## a single Ru adatom on Ta(110) with Mo in a quarter of its top layer
r2SCAN+rVV10 results
remark: the added element's arrangement is assumed
nearest-neighbour distance to Mo at the preferred adsorption site: 2.38 angstrom
height above the topmost atom of the clean surface at the most stable adsorption site: 1.66 angstrom
Bader charge at the preferred adsorption site: -0.89 e
adatom local spin magnetic moment, magnitude, by Hirshfeld analysis at the energetically most favourable site: 0.00 μB